We ran r²SCAN+U on cubic RbUO$_3$ (space group No. 221) and found that its electron effective mass is 1.90 m_e.